Computed values

At the r2SCAN meta-GGA level, the (10-10) hexagonal Ce3AlTiS7 surface (space group P63) (outermost layer S, subsurface S and Ce, from the bulk band edges) shows an ionization energy of 4.26 eV.

According to HSE06 hybrid DFT, the (110) monoclinic Ba3Zn6Si4TeO20 surface (space group C2/m) (outermost layer O (out of ZnO), subsurface Te, O, ZnO and O, from the bulk band edges) has an ionization energy of 6.67 eV.

At the r2SCAN meta-GGA level, the (110) surface of Pb2Ti4O9F2 (space group C2/m) (ending in Pb over O, from the bulk band edges) shows an ionization energy of 6.55 eV.

At the HSE06 hybrid DFT level, the (010) monoclinic Sr4Ti5Si4O22 surface (space group C2/m) (outermost layer a half layer of Ti2O12, subsurface Sr4Ti3Si4O10, from the bulk band edges) shows an ionization energy of 8.08 eV.

According to HSE06 hybrid DFT, the (001) tetragonal Hf2Pt2InSb surface (space group I-42d) (outermost layer 2 Pt, subsurface Hf2InSb, from the bulk band edges) has an ionization energy of 4.95 eV.

At the r2SCAN meta-GGA level, the (110) orthorhombic CuGaSeS surface (space group I212121) (outermost layer CuGaS2, subsurface CuGaSe2, from the bulk band edges) shows an ionization energy of 5.24 eV.

According to r2SCAN meta-GGA, the (011) orthorhombic strontium thioaluminate surface (space group Fddd) (outermost layer S, subsurface 2 S and S, from the bulk band edges) has an ionization energy of 7.06 eV.

According to HSE06 hybrid DFT, the (10-17) rhombohedral ordered Ba0.8Ca0.2S surface (space group R-3m) (outermost layer a half layer of Ca, subsurface S, from the bulk band edges) has an ionization energy of 4.77 eV.

At the HSE06 hybrid DFT level, the (101) surface of rutile ZnF2 (space group P42/mnm) (ending in F over Zn, from the bulk band edges) shows an ionization energy of 9.85 eV.

At the r2SCAN meta-GGA level, the (11-1) surface of Cu2ZnSiTe3S (space group Cm) (ending in half a plane of Zn over Te, from the bulk band edges) shows an ionization energy of 4.37 eV.

At the r2SCAN meta-GGA level, the (100) surface of AuInCr4S8 (space group F-43m) (ending in half a plane of Au over 2 S, from the bulk band edges) shows an ionization energy of 5.77 eV.

According to r2SCAN meta-GGA, the (102) tetragonal potassium hexafluoroniobate surface (space group P42/mcm) (outermost layer F, subsurface F and F, from the bulk band edges) has an ionization energy of 10.04 eV.